Simulation summary

At the optB88-vdW level, Lu_Cr in Cr in Im-3m (sublattice concentration 1/32) shows a density of states within about 0.4 eV of the Fermi level of 0.748 states/eV per atom. Experimentally, TeO3 (R-3c) has a formation enthalpy of -0.911 eV/atom. At the r2SCAN+D4 level, TeO3 in R-3c shows a formation energy of -0.99 eV per atom.